r2SCAN-D4/SMD//B3LYP-D4 gives Si–C bond scission in Si(OSiH<sub>3</sub>)(OH)<sub>2</sub>–CH<sub>3</sub> (low-k SiCOH cluster model) by HF together with H<sub>3</sub>O⁺ in water (3 extra explicit H2O, [preassociated etchant] = 1 M, associative mechanism) (remark: this method missed its lab check) a reactant-complex free energy at 25 °C, referenced to the free reactants of 22.7 kJ/mol, a relative Gibbs energy of TS1 (Si-F bond forming and H transfer, 25 °C, separated reactants taken as zero) of 51.2 kJ/mol, a ΔG of the adduct intermediate with respect to the separate reactants at 25 °C of 27.4 kJ/mol, a free energy of the second transition state (Si–C bond breaking, 2 hydrogen transfers) with respect to the isolated reactants at 25 °C of 147.0 kJ/mol and a Gibbs free energy of the product complex relative to the separated reactants at 25 °C of -85.9 kJ/mol. PBEsol on HSE06 geometries gives Os on Ga's site in wurtzite GaN [P63mc] (charge +3, spin 1, about C3v symmetry, nucleus: Ga with 4 N at 1.91 to 2.07 Å, 3.27 Å from the atom with the most spin, mean of 6 alike) (remark: the isotropic part lacks core polarization) an isotropic hyperfine parameter a(⁶⁹Ga) of 24.0 MHz and a dipolar hyperfine coupling T(⁶⁹Ga) (A∥ = A<sub>iso</sub> + 2T) of 4.00 MHz. LAK on r2SCAN geometries gives a Ga atom (with a share of the trapped electrons; neighbours O at 1.85, 1.90 and 1.92 Å; nearest metal Zn at 2.57 Å; 1.43 Å from the defect) at an O vacancy (charge 0; the missing O was bonded to 1 Ga and 3 Zn; nearest metals Ga at 1.4 Å, Zn at 1.7 Å, Zn at 1.7 Å, Zn at 2.3 Å and Zn at 3.3 Å) in amorphous In-Ga-Zn oxide (In:Ga:Zn = 1:1:2) (remark: such values missed their lab check; a learned potential made the glass) a gallium-71 quadrupolar coupling C_Q of -16.1 MHz and an EFG asymmetry parameter η of 0.52. r2SCAN+rVV10//rev-vdW-DF2 gives atomic H on Al–Co-terminated CoAl(110) in the presence of 6.6 adsorbed AlCl per nm² (in-plane cell area 0.91 nm²) (remark: the same calculation in rev-vdW-DF2 missed its lab check on clean surfaces; the slab's lower magnetic state isn't used) an E<sub>form</sub> (ref. H<sub>2</sub>(g)) of -0.72 eV and a change in adsorbate binding energy from the clean surface (positive = weakened, negative = strengthened) of 0.13 eV. ωB97M-V/SMD//B3LYP-D4 gives the first intermediate in the aqueous cleavage of the Si-O bond of Si(OSiH3)F2-OSiH3 (a cluster model of SiO2) by water (4 further explicit waters, in pure water, associative path; at this point: adduct) a WBI(Si–O_leaving) of 0.71, a q<sub>IAO</sub>(central Si) of 1.97 e and a leaving O atom charge (IAO) of -1.02 e. HSE06 gives an In vacancy near the interface of Al2O3 on As-terminated In0.5Ga0.5As(001) (5.4 Å into the In0.5Ga0.5As from interface 2, the lower As-terminated (001) face of In0.5Ga0.5As against Al2O3, at a site bonded to 4 As) (remark: one site in one model) a net spin magnetic moment in charge state -2 of 1 μ_B, a shortest distance between As atoms on opposite sides of the vacancy, charge state -2 of 3.55 Å and a largest atomic Hirshfeld spin population, on As, charge state -2 of 0.52 μ_B. HSE06 predicts that O-deficient site (V_O) with added H close to the a-Al<sub>2</sub>O<sub>3</sub>/a-InGaZnO<sub>4</sub> interface (d<sub>int</sub> = 1.2 Å (in a-Al<sub>2</sub>O<sub>3</sub>, from interface #1)) (remark: one site in one model; the defect moves or rebonds away from this site; a lower structure may be missing; the passivant doesn't stay bonded at the defect; includes a wider rearrangement of the stack; its depth differs with its charge; not checked against measurements) has an energy required to remove the H atom to a free neutral atom at fixed defect charge +2 of 1.10 eV and an E<sub>bind</sub> of H (isolated-atom reference, positive = stable against loss of the atom), E<sub>F</sub> at the amorphous InGaZnO<sub>4</sub> CBM of 2.73 eV. r2SCAN predicts that Ga on Hf's site next to Si on Hf's site in HfZrO4 [Pc] (polar orthorhombic phase, Hf and Zr in alternate (001) planes, charge -1, C1 symmetry) has a ⟨d(Si–O)⟩ over 4 O neighbors of the defect Si of 1.660 Å and a total spin magnetic moment of 0 μ_B. DD-PBE0 on HSE06 geometries gives the complex formed by hafnium at the lanthanum position and a vacant oxygen site in hexagonal La<sub>2</sub>O<sub>3</sub> [P-3m1, #164] (charge -3, spin 1, on the O site with 4 La at a mean 2.39 Å, about Cs symmetry, nucleus: Hf with 3 O at 2.04 Å, part of the defect, 3.44 Å from the atom with the most spin) (remark: the ground state is unsure) a local spin population from Voronoi analysis of 0.106 electrons. r2SCAN ΔSCF on HSE06 geometries predicts that an O atom (bonded to 3 Zr at 2.03 to 2.27 Å; 1.7 Å from the defect's centre; 2.6 Å into the amorphous ZrO2 from the interface) at an O vacancy (charge 0; 4.1 Å into the amorphous ZrO2 from the interface) in a stack of amorphous ZrO<sub>2</sub> film on amorphous Al<sub>2</sub>O<sub>3</sub> (remark: atoms' shifts narrowly missed their lab check; one small model of the interface; includes a wider rearrangement of the stack) has an O 1s core-level shift relative to the same atom in the defect-free structure of 0.00 eV. DD-PBE0 on HSE06 geometries predicts that the complex formed by strontium at the zirconium position and tantalum at the zirconium position in monoclinic O<sub>2</sub>Zr (charge -2, spin 1/2, about C1 symmetry, nucleus: O with 1 Ta at 1.95 Å, 1 Zr at 1.98 Å and 1 Sr at 2.29 Å, 1.95 Å from the atom with the most spin) has an isotropic part of the ¹⁷O hyperfine tensor of 1.69 MHz, a ¹⁷O anisotropic hfi parameter (A∥ − a)/2 of -1.62 MHz, a ¹⁷O NQCC of 2.34 MHz and a local spin population from Voronoi analysis of 0.013 electrons. r2SCAN predicts that the Ru-N pair (Ru on Cu's site and interstitial N) in CuAl2 [I4/mcm] (θ phase structure, 96-site supercell, 3.84 Å apart, sharing 1 host neighbour, N beside 4 Al) has a change in relaxation volume upon pair formation of -0.1 Å³, a largest displacement among the host lattice atoms of 0.16 Å, a q<sub>Bader</sub>(Ru) of -3.91 e, a shortest ruthenium-aluminum distance of 2.50 Å, a distance of the ruthenium atom from its nominal lattice position of 0.02 Å and a q<sub>Bader</sub>(N) of -2.41 e. r2SCAN+rVV10 gives RuCp2 adsorbed on bare diamond(100), with symmetric dimers (2×1) (molecular adsorbate, areal density 0.99 nm⁻²) (remark: this method missed its lab check; partly dissociated, with a bond stretched by over 18%; at best metastable, as a reacted form is lower in r2SCAN+rVV10) a binding energy to the surface (negative if bound) of -4.44 eV. PBEsol ΔSCF on r2SCAN+rVV10 geometries predicts that a Cl atom (bonded to 3 Ru of the surface; one of 2 alike) of reacted SiMeCl3 (split into CH3ClSi (on O and Ru) and 2 × Cl (on Ru)) on Ru(0001)-p(2×2)-O (θ = 1/4, hcp sites) (θ = 0.99 nm⁻²) (remark: not checked against measurements; other products may be lower) has a core-level Cl 2p3/2 binding-energy shift (relative to Cl bonded to Si in gaseous SiMeCl3, after adding the adsorbate-free surface's work function) of -2.34 eV. HSE06 ΔSCF gives a Ga atom (bonded to 3 N at 1.92 to 1.93 Å; 2.0 Å from the defect's centre; 5.9 Å into the GaN from the interface at the Ga face (0001) of GaN) at an N vacancy (charge +1; 6.0 Å into the GaN from the interface at the N face (000-1) of GaN) in a stack of Si3N4 on the polar faces of GaN (remark: atoms' shifts narrowly missed their lab check; one small model of the interface) a Ga 2p core-level shift relative to the mean binding energy inside defect-free GaN of 0.70 eV. optB88-vdW//rev-vdW-DF2 predicts that the reaction 2 WOCl4(g) + 3 H2(g) → W(s) + WO2Cl2(g) + 6 HCl(g) (remark: this method missed its lab check, putting depositions too far uphill) has an E<sub>elec</sub>(products) − E<sub>elec</sub>(reactants) of 2.28 eV, a Gibbs reaction energy at 200 °C, all gases at 1 bar each of 0.76 eV, a Gibbs reaction energy at 300 °C, all gases at 1 bar each of 0.45 eV and a Gibbs reaction energy at 400 °C, all gases at 1 bar each of 0.14 eV. PBEsol on HSE06 geometries predicts that zirconium at the gallium position in zinc-blende AsGa (charge 0, spin 1/2, about D2 symmetry, nucleus: Ga with 4 As at 2.44 to 2.46 Å, 4.06 Å from the atom with the most spin, mean of 4 alike) has a local spin population from Voronoi analysis of 0.018 electrons. r2SCAN gives RuAl [Pm-3m] (in tension along [210], other stresses relaxed) (remark: past the first instability in r2SCAN) a frequency of the softest non-translational phonon mode in a small supercell under 17.5% tensile strain (negative values denote imaginary modes) of -0.87 THz. PBEsol ΔSCF on r2SCAN+rVV10 geometries predicts that a C atom (bonded to 2 H, N and C; C-N 1.51 Å, C-C 1.52 Å) of intact adsorbed Hf(NEtMe)4 on pristine AlN(10-10) (θ = 0.59 nm⁻²) (remark: not checked against measurements; partly dissociated, with a bond stretched by over 18%; at best metastable, as a reacted form is lower) has a C 1s chemical shift referenced to the carbon atom bonded to 2 H, N and C in the free tetrakis(ethylmethylamido)hafnium molecule of -0.57 eV. r2SCAN+rVV10 gives adsorbed H<sub>2</sub>O<sub>2</sub> on bare Pt(111) (molecular adsorbate, areal density 0.94 nm⁻²) (remark: at best metastable, as a reacted form is lower in r2SCAN+rVV10) a deformation energy of the surface of 0.02 eV, an adsorbate deformation energy of 0.02 eV, an adsorbate-surface interaction energy E<sub>int</sub> at the adsorbed geometry of -0.67 eV, a ΔE<sub>c</sub>,nl on adsorption (nonlocal dispersion term) of -0.21 eV, a ΔZPE_ads of 0.02 eV and a highest normal-mode wavenumber of the adsorbate in the harmonic approximation of 3621 cm-1. HSE06 gives yttrium at the titanium position in rutile (O<sub>2</sub>Ti) (net spin moment: 1 μB for charge 0, 0 μB for charge -1) (remark: depends on the cell's size; from an extrapolated curve; such values missed their lab check) a lattice relaxation energy in charge state 0, starting from the relaxed structure of charge state -1 of 1.17 eV and a mean number of phonons emitted (Huang–Rhys factor) on relaxing in charge state 0 from the charge -1 geometry of 32. r2SCAN with HSE06 band edges gives a phosphorus interstitial defect in MgZn<sub>3</sub>Se<sub>4</sub> (magnesium zinc selenide) [P-43m, #215] (atomically ordered alloy, growth limit most favourable to defect formation, phosphorus chemical potential of 0 eV measured from the element) (remark: a lower state may be missing; the defect may not keep this charge in a larger cell; an unsure finite-size correction; not checked against measurements) a charge-state +5 formation energy (E<sub>F</sub> at the VB maximum) of 1.95 eV and a charge-state +4 formation energy (E<sub>F</sub> at the VB maximum) of 1.76 eV. DD-RSH-CAM predicts that copper at the zinc position in S<sub>3</sub>SeZn<sub>4</sub> [P-43m, #215] (atomically ordered alloy) (remark: a further charge may be stable; this method missed its lab check) has a most positive stable charge state of 0.00 e and a minimum stable charge state of -1 e. RPBE + defect scattering theory gives the reconfigured defect derived from H substituting for Al in intermetallic NiAl [Pm-3m, #221] (remark: not checked against measurements; a host atom left its site as it relaxed; another form has nearly the same energy) a dilute-limit defect resistivity per at.% of 8.07 μΩ cm per at.%. HSE06 on r2SCAN+rVV10 geometries predicts that zinc blende Al<sub>0.75</sub>Sc<sub>0.25</sub>N with P on 2.08% of the anion sites (unstressed, disorder represented by a single Al<sub>36</sub>Sc<sub>12</sub>PN<sub>47</sub> quasirandom cell) (remark: not checked against measurements) has a VBO vs. wurtzite phase, anion-site alignment of -0.03 eV and a conduction band edge position relative to the wurtzite conduction band edge, aligned at the anions of -0.66 eV. transition-state theory on r2SCAN+rVV10 predicts that one Ne atom in amorphous TiSi2O6 (at one cell's bottleneck, in a ring of 3 Ti, 4 Si and 7 O atoms, centred 2.04 Å from the nearest atom of the undisturbed glass, closest contact Ne to O 2.32 Å) (remark: not checked against measurements; a learned potential made the glass; uncertain by an order of magnitude or more; a real film may be far more permeable) has a cell-specific log10 permeability (mol/(m s Pa), dilute gas, T = 25 °C) of -20.2, a cell-specific log10 permeability (mol/(m s Pa), dilute gas, T = 200 °C) of -17.8, a cell-specific log10 permeability (mol/(m s Pa), dilute gas, T = 400 °C) of -16.5 and a cell-specific log10 permeability (mol/(m s Pa), dilute gas, T = 900 °C) of -15.3. PBE0-D3(BJ)//ωB97X-D3(BJ) predicts that the gas-phase abstraction Ru(cymene)(tmm) + F → Ru(cyclo[C(CH(CH3)2)CHCHC(CH2)CHCH])(tmm) + HF (cymene: p-cymene, tmm: trimethylenemethane) (remark: the same calculation in ωB97M-V missed its lab check on activation energies) has an enthalpy of activation at 298 K (doublet pathway, from separated reactants) of -162.1 kJ/mol. PBEsol gives the band of the Si-O stretch of OH bonded to Si (mixed with the bend of OH bonded to Si; motion of the slab's own bonds; the lower in wavenumber of 2 such; 3 modes per cell) at the reacting site before the step Al-O-H* + HfCl4 → Al-O-HfCl3* + HCl (earlier: AlMe3 monomer binds at O-H and loses Me as CH4, then H2O replaces the grafted group's Me with OH, releasing CH4 (twice)) on SiO<sub>2</sub>(101) (α-cristobalite, 4.9 single silanols/nm²) (in-plane cell area of 1.6 nm²) (remark: such values missed their lab check in r2SCAN+rVV10) an intensity-weighted ⟨ν̃_harm⟩ of 896 cm-1. HSE06-D3(BJ)//r2SCAN+rVV10 predicts that the reaction Bi (second layer) + Si (top layer) → Bi (top layer) + Si (second layer) (direct exchange between the top two layers; the two bonded atoms swap places directly, with no adatom or vacancy to help) on clean Si(001)-2×1, strained by +1.5% in its plane (2.44 nm² cell) (remark: not checked against measurements; a bare dimer is flat rather than buckled in some state; its electronic state is in doubt; on this stretched face a flat dimer may be lower) has an energy change of the reaction of -1.36 eV and a reaction energy into the product at the optimal site identified of -1.45 eV. optB88-vdW//rev-vdW-DF2 predicts that the splitting of surface-bound HCOOH into surface-bound CHOH and O on the rhodium (111) surface already carrying 1.9 ethylcyclopentadienyl ligands per square nanometer (in-plane cell area 1.57 nm²) (remark: the same calculation in rev-vdW-DF2 missed its lab check on clean surfaces' barriers; any barrier to entering the layer is left out) has a transition-state energy referenced to the vapour-phase reactant of 0.17 eV. r2SCAN predicts that Si diffusion along the Σ19 (116)[1-10] symmetric tilt grain boundary in bcc Mo (remark: this method missed its lab check) has an E<sub>m</sub> of the Si–vacancy complex on Mo sites, ∥ [1-10] of 1.22 eV and a barrier to silicon migration by an interstitial or interstitialcy mechanism along [1-10] of 1.12 eV. PBEsol ΔSCF on HSE06 geometries gives a Si atom (bonded to 4 C at 1.88 to 1.91 Å; 4.2 Å from the defect's centre; 5.3 Å into the 4H-SiC from the interface) at interstitial H (charge +1; 1.9 Å into the 4H-SiC from the interface) in a stack of nitrided SiO<sub>2</sub> film on a 4H-SiC(11-20) substrate (remark: atoms' shifts narrowly missed their lab check; one small model of the interface; the frozen core made Si's shifts 12% too large in test molecules) a Si 2p core-level shift relative to the same atom in the defect-free structure of 0.37 eV, a Si 2p binding-energy shift excluding final-state screening, vs. the same atom with no defect of 0.37 eV and a final-state contribution to the Si 2p core-level shift relative to the same atom without the defect of 0.00 eV.